First-principles data

formula & theory & remark & reaction entropy at 298 K and 1 bar [J/(mol K)] & zero-point contribution to the reaction enthalpy [kJ/mol] \\
\hline
RuO₄ + H₂O → RuO₃(OH)₂ (addition, gas phase) & ωB97X-D3(BJ) & a species has a lower, rearranged form & -132.7 & 11.2 \\